Calculated properties

| Formula | Symmetry | System | Method | Result |
|---|---|---|---|---|
| trigonal Co8NbMg3 | P3m1 | neutral magnesium vacancy (next to 12 Co, 1 Mg and 3 Nb), 36-atom supercell | r2SCAN meta-GGA | D(E) averaged from about 0.4 eV below to about 0.4 eV above E_F 0.821 states/eV per atom; spin polarization around the Fermi energy -46.64 %; maximum local spin moment 1.855 μB |
| C49-TiSi2 | - | silicon-site molybdenum (12-fold site), dopant: Mo, 25% | vdW-DF3-opt1 | D(E) averaged from about 0.4 eV below to about 0.4 eV above E_F 0.521 states/eV per atom |